compound; symmetry; case; functional; remark; result
PbSi7C3Ge5; No. 160; -; GFN1-xTB (tight binding); -; density of states within about 0.4 eV of the Fermi level 0.101 states/eV per atom
In3Na; No. 221; -; HSE06 hybrid DFT; -; density of states within about 0.4 eV of the Fermi level 0.375 states/eV per atom
NiPdNa2O4; No. 10; spins up-up-down; AM05; -; "density of states within about 0.4 eV of the Fermi level 0.420 states/eV per atom; spin polarisation near the Fermi level 9.40 %; largest spin moment on one atom 1.397 μB; energy relative to the parallel start 16.75 meV per Ni atom"
Ni6Pt2LaCaB2; No. 191; +1% biaxial strain in the (0001) plane; r2SCAN meta-GGA; -; "density of states within about 0.4 eV of the Fermi level 0.438 states/eV per atom; energy relative to the unstrained cell 2.550 meV/atom; mean in-plane stress, positive in tension 3.016 GPa"
HfZrW2Se2Te6; Pm; -; r²SCAN+rVV10; -; density of states within about 0.4 eV of the Fermi level 0.578 states/eV per atom
Ga2ZnCo9; No. 123; at 8 GPa; GAM; -; "density of states within about 0.4 eV of the Fermi level 1.433 states/eV per atom; spin polarisation near the Fermi level -82.34 %; largest spin moment on one atom 1.686 μB"
Al3Sc9SO2; No. 164; -; AM05; -; density of states within about 0.4 eV of the Fermi level 0.695 states/eV per atom
CuLa2P2O; No. 12; -1.5% biaxial strain in the (001) plane; DFT (PBEsol); -; "density of states within about 0.4 eV of the Fermi level 0.154 states/eV per atom; energy relative to the unstrained cell 6.118 meV/atom; mean in-plane stress, positive in tension -3.280 GPa"
GaNiSi2O6; No. 146; R3 order with 100% unlike pairs; DFT (PBEsol); -; "density of states within about 0.4 eV of the Fermi level 0.294 states/eV per atom; spin polarisation near the Fermi level -93.13 %; largest spin moment on one atom 1.000 μB"
CuInSe; No. 166; -; vdW-DF-cx; doubtful: the k-mesh, or the interpolation on it, may be too coarse; density of states within about 0.4 eV of the Fermi level 0.375 states/eV per atom
Cu10Ag4PtNi; No. 6; +1.5% uniaxial strain along [001]; r²SCAN+SOC; -; density of states within about 0.4 eV of the Fermi level 0.376 states/eV per atom
Sn2Pd7InAu2; No. 8; at 20 GPa; HSE06 hybrid DFT; -; density of states within about 0.4 eV of the Fermi level 0.275 states/eV per atom